crystal  space group  case  functional  remark  result
vacuum-separated ZrO2 (011) slab containing 8 cation planes and constructed from the antipolar orthorhombic structure (space group Pbca)  -  indexed in a 10.1 × 5.3 × 5.1 Å basis, double-sided H2O adsorption, 6 per side per 74 Å² cell  r²SCAN+rVV10  not checked against measurements; some molecules are loosely bound and turn easily; sensitive to the arrangement of H; the k-mesh can miss a band edge  electron affinity (from the bulk band edge, mean of both faces) 1.91 eV
bare ZrN(100) following sulfur adsorption, 19.1 × 10¹⁴ cm⁻² S added  -  reaction 1/2 S2(g) → S(surface), surface unit cell of 0.84 nm²  r²SCAN+rVV10  not checked against measurements; a rebuilt layer, which a real surface needn't reach; the slab may be too thin  mean reaction energy (from zero up to this coverage) -1.50 eV; mean reaction energy (from 14.3 per nm² up to this coverage) -0.58 eV
rutile SnO2  P42/mnm  Y on the Sn site, net magnetization 2 μB (q = +1), 1 μB (q = 0)  HISS  such values missed their lab check  vertical emission energy if radiative (electron capture at charge +1) 1.62 eV; vertical photoionization energy (hole release from charge +1) 2.43 eV
wurtzite ZnO(0001) thin-film capacitor with its top and bottom Cu(111) electrodes shorted together  -  8-cation-plane slab, fcc Cu epitaxially strained to the slab, atomically abrupt contacts, no domain walls  RPBE on r²SCAN+rVV10 geometries  the same calculation in r2SCAN+rVV10 missed its lab check; sensitive to the k-mesh; a band edge is near the Fermi level in r2SCAN+rVV10, so carriers may spill into the film; includes any change in the interface's bonding  change in the electron barrier on polarization switching (pointing away from the electrode minus toward it) -0.47 eV
TaC  Fm-3m  interstitial Cd (Cd(i)) diffusion  RPBE on r²SCAN geometries  not checked against measurements  migration barrier (in all three dimensions) 3.05 eV; solution energy at the highest saddle (against bulk Cd) 14.85 eV; energy of the true interstitial above the lowest form, where it takes a host atom's site 1.49 eV; migration barrier as a true interstitial, never resting on a host atom's site 1.56 eV
a-InGaZnO4 (cooling rate 3 K/ps)  -  O atom (neighbours Ga at 2.11 Å (which has 5 O), In at 2.16 Å (5 O), In at 2.18 Å (5 O), In at 2.20 Å (6 O); 3.09 Å from the defect) at an O vacancy (charge +2; the missing O was bonded to 1 Ga and 2 Zn; nearest metals Zn at 2.1 Å, Ga at 2.1 Å, Zn at 2.9 Å, In at 2.9 Å and Ga at 3.1 Å)  DFT (r2SCAN)  not checked against measurements; a learned potential made the glass; includes a lasting rearrangement of the glass; without the cell's charged background, about 0.2 eV higher per unit of positive charge; with the core hole its sign may differ  initial-state O 1s binding-energy shift (relative to its element's mean in the defect-free film) -0.12 eV; initial-state O 1s binding-energy shift (relative to the same atom without the defect) -0.55 eV
RhCl(CO)2(ads) → Rh(CO)2(ads) + Cl(ads) on Rh(111) at a C2H5 precoverage of 5.0 nm⁻²  -  1.01 nm² surface supercell  harmonic transition-state theory on r²SCAN+rVV10//rev-vdW-DF2  the same calculation in rev-vdW-DF2 missed its lab check on clean surfaces' barriers; the layer rearranges into a higher form than its reference, and a lower one may exist; the slab's lower magnetic state isn't used; may be too fast, as any rise to the separated fragments isn't counted  log10 of the forward rate constant in s⁻¹ (200 °C) 11.5; log10 of the forward rate constant in s⁻¹ (300 °C) 11.8; log10 of the forward rate constant in s⁻¹ (400 °C) 12.0
ordered Hf0.5Zr0.5O2  Pc  Sr on the Hf site next to an O vacancy, polar orthorhombic phase, Hf and Zr in alternate (001) planes, charge -1, spin 1/2, on the O site with 2 Hf and 1 Zr at a mean 2.11 Å, about C1 symmetry, nucleus: Zr with 7 O at 2.04 to 2.27 Å, 3.53 Å from the atom with the most spin  DD-PBE0 on HSE06 geometries  the isotropic part lacks core polarization  axial ⁹¹Zr hyperfine coupling b (A∥ = a + 2b) -0.69 MHz